First-principles data

The (001) surface of W6Mo (space group Fmmm) (15.6 Å film) was studied in AM05 (remark: doubtful: it includes the strain energy of another functional's geometry), where its surface energy γ equals 3.75 J/m^2.
The (100) surface of Ti2Co3Al (space group Cmmm) (4.1 Å film) was studied in PET-OMat-S (machine-learned potential), where its surface energy γ equals 1.95 J/m^2.
The (11-20) surface of InAl3P2Sb2 (space group P3m1) (8.3 Å film) was studied in HISS+SOC (remark: doubtful: it includes the strain energy of another functional's geometry), where its surface energy γ equals 0.60 J/m^2.
Within PBEsol, the (101) surface of Ca3Y (space group P4/nmm) (11.1 Å film) is found to have a surface energy γ of 0.66 J/m^2.